Simulation summary

According to DD-r2SCAN, the H–Ta complex (Hᵢ–Ta_Zr) in monoclinic zirconium dioxide [P2₁/c] (most favourable atomic arrangement for each defect charge) (remark: the pair may not be bound; not checked against measurements) has a relaxation volume at charge +2, Fermi level at the top of the valence band of -5.5 Å³, a defect relaxation volume in charge state +2 at EF = E_CBM of -4.9 Å³, a sensitivity of the defect formation energy to biaxial tensile strain in the (001) plane, charge state +2, electron chemical potential at the VBM of 70 meV/% and a strain coefficient of the formation energy for uniaxial stress along [100], tension positive, charge state q = +2, EF = VBM of 96 meV/%.
At the HSE06 level, the Y–Si complex (Y_Hf–Si_Hf) in ferroelectric orthorhombic hafnia (most favourable atomic arrangement for each defect charge) (remark: not checked against measurements) shows a relaxation volume at charge -1, Fermi level at the top of the valence band of 9.3 Å³, a defect relaxation volume in charge state -1 at EF = E_CBM of 7.9 Å³, a sensitivity of the defect formation energy to biaxial tensile strain in the (001) plane, charge state -1, electron chemical potential at the VBM of -225 meV/% and a strain coefficient of the formation energy for uniaxial stress along [100], tension positive, charge state q = -1, EF = VBM of -90 meV/%.
At the r²SCAN level, the Sc–S complex (Sc_Si–S_C) in 4H-silicon carbide (most favourable atomic arrangement for each defect charge) (remark: not checked against measurements) shows a relaxation volume at charge +1, Fermi level at the top of the valence band of 18.3 Å³, a defect relaxation volume in charge state +1 at EF = E_CBM of 18.6 Å³, a sensitivity of the defect formation energy to biaxial tensile strain in the (001) plane, charge state +1, electron chemical potential at the VBM of -661 meV/% and a strain coefficient of the formation energy for uniaxial stress along [100], tension positive, charge state q = +1, EF = VBM of -264 meV/%.
According to DD-r2SCAN, Zn on Al's site next to a vacancy of O in alpha-Al2O3 [R-3c] (in its lowest form at each charge) (remark: not checked against measurements) has a relaxation volume at charge +1, Fermi level at the top of the valence band of 5.6 Å³, a defect relaxation volume in charge state +1 at EF = E_CBM of 13.6 Å³, a sensitivity of the defect formation energy to biaxial tensile strain in the (001) plane, charge state +1, electron chemical potential at the VBM of -81 meV/%, a rate of change of the formation energy with uniaxial-stress tensile strain along [100], q = +1, Fermi energy at the valence band edge, lowest value over orientations of -59 meV/% and a formation energy change per unit tensile strain under [100] uniaxial stress, highest value over orientations, q = +1, EF at the valence band maximum of 18 meV/%.
According to HSE06, Be on Ga's site next to F on O's site in beta-Ga2O3 [C2/m] (in its lowest form at each charge) (remark: not checked against measurements) has a defect relaxation volume for q = 0 of -5.9 Å³, a slope of the defect formation energy versus biaxial strain in the (001) plane (tensile positive) for charge state 0 of 173 meV/% and a formation energy change per unit tensile strain under [100] uniaxial stress, defect charge 0 of 38 meV/%.
At the r²SCAN level, the O–Sn complex (Oᵢ–Sn_Si) in low quartz (silica) (most favourable atomic arrangement for each defect charge) (remark: not checked against measurements) shows a relaxation volume at charge +2, Fermi level at the top of the valence band of 17.1 Å³ and a defect relaxation volume in charge state +2 at EF = E_CBM of 46.9 Å³.
At the r²SCAN level, the W–Si complex (W_Hf–Si_Hf) in HfZrO₄ (HZO) [Pc] (ordered alloy, ground-state structure in each charge state) (remark: not checked against measurements) shows a relaxation volume at charge +1, Fermi level at the top of the valence band of -2.3 Å³ and a defect relaxation volume in charge state +1 at EF = E_CBM of -0.2 Å³.
At the DD-r2SCAN level, the vacancy–Se complex (V_In–Se_P) in zinc-blende indium phosphide [F4̄3m] (most favourable atomic arrangement for each defect charge) shows a relaxation volume at charge -1, Fermi level at the top of the valence band of -10.5 Å³, a defect relaxation volume in charge state -1 at EF = E_CBM of -24.5 Å³, a minimum dE_f/dε over defect orientations for biaxial tensile strain in the (001) plane, q = -1, EF at the VBM of 31 meV/%, a largest (most positive) strain derivative of the formation energy among defect orientations, (001) biaxial tension, charge state -1, Fermi level at the valence band maximum of 48 meV/%, a rate of change of the formation energy with uniaxial-stress tensile strain along [110], q = -1, Fermi energy at the valence band edge, lowest value over orientations of 6 meV/% and a formation energy change per unit tensile strain under [110] uniaxial stress, highest value over orientations, q = -1, EF at the valence band maximum of 38 meV/%.
At the r²SCAN level, Ga-site W (W_Ga) in ZB gallium arsenide (most favourable atomic arrangement for each defect charge) shows a relaxation volume at charge -1, Fermi level at the top of the valence band of 2.9 Å³, a defect relaxation volume in charge state -1 at EF = E_CBM of -14.8 Å³, a sensitivity of the defect formation energy to biaxial tensile strain in the (001) plane, charge state -1, electron chemical potential at the VBM of -15 meV/% and a strain coefficient of the formation energy for uniaxial stress along [110], tension positive, charge state q = -1, EF = VBM of -7 meV/%.
According to r²SCAN, the Pd interstitial (Pdᵢ) in bixbyite yttria (lowest-energy structure on the migration pathway) (remark: a rival form or path lies close; not checked against measurements) has a defect relaxation volume for q = 0 of 16.8 Å³.
At the DD-r2SCAN level, the P–Fe complex (P_N–Fe_Ga) in wurtzite gallium nitride [P6₃mc] (most favourable atomic arrangement for each defect charge) (remark: not checked against measurements) shows a relaxation volume at charge -1, Fermi level at the top of the valence band of 15.9 Å³, a defect relaxation volume in charge state -1 at EF = E_CBM of 9.9 Å³, a sensitivity of the defect formation energy to biaxial tensile strain in the (001) plane, charge state -1, electron chemical potential at the VBM of -310 meV/%, a rate of change of the formation energy with uniaxial-stress tensile strain along [100], q = -1, Fermi energy at the valence band edge, lowest value over orientations of -112 meV/% and a formation energy change per unit tensile strain under [100] uniaxial stress, highest value over orientations, q = -1, EF at the valence band maximum of -100 meV/%.
According to DD-r2SCAN, La on Ca's site next to interstitial H in CaF2 [Fm-3m] (in its lowest form at each charge) (remark: not checked against measurements) has a defect relaxation volume for q = 0 of 13.2 Å³, a (dE_f/dε_∥)_min over orientations, (001) biaxial strain, tension positive, q = 0 of -131 meV/%, a biaxial strain coefficient of the defect formation energy ((001) plane, tensile positive), highest value over all orientations, charge state 0 of -102 meV/%, a lowest slope of formation energy vs. tensile strain among defect orientations, uniaxial stress along [110], charge 0 of -36 meV/% and a maximum ∂E_form/∂ε over orientations, uniaxial tension along [110] with lateral relaxation, charge state 0 of -28 meV/%.